Simulation summary

formula & symmetry & system & functional & remark & result \\
\hline
GaSe & - & sheet & PBE+D3(BJ) & - & ionization energy 5.83 eV \\
Pd & Fm-3m, no. 225 & - & GGA-PBE & doubtful & density of states within about 0.4 eV of the Fermi level 1.686 states/eV per atom \\
Al1 Ga2 In1 Sb4 & P3m1, no. 156 & (1,1) superlattice & GGA-PBEsol & - & calculated band gap 0.00 eV \\
Bi2 Te3 & - & atomically thin sheet, 180°-twisted bilayer, Te-on-Te stacking & SevenNet-l3i5+D3(BJ) (machine-learned potential) & - & binding energy of the two layers 0.216 J/m² \\
Ga2 S1 Se1 & - & atomically thin sheet, double layer, interlayer rotation 180°, Se at the S top site & r2SCAN meta-GGA & doubtful & ionization energy 6.31 eV \\
Ge2 S1 Se1 Sn2 Te2 & Pm, no. 6 & (4,4) superlattice & rev-vdW-DF2 & - & energy of formation -0.26 eV/atom \\
TaNbRe2 & C2/m & - & GGA-PBE & - & volume 16.4 Å³/atom \\
PtRuNi2Si4 & Pm & - & GGA-PBE & - & volume 13.4 Å³/atom \\
C1 Nb1 S1 Ta1 & Imm2, no. 44 & - & rVV10 & - & calculated band gap 0.00 eV \\
Mg1 P2 V1 & P6$_{3}$/mmc, no. 194 & - & r2SCAN meta-GGA & - & net moment 0.21 μB/atom \\
Cd1 S2 Zn1 & P-4m2, no. 115 & - & r2SCAN meta-GGA & - & mean electron mass 0.17 m_e \\
As1 Br1 Zr1 & - & atomically thin sheet, parallel bilayer, As-on-As stacking & HSE06@PBE & - & calculated smallest direct gap 1.753 eV \\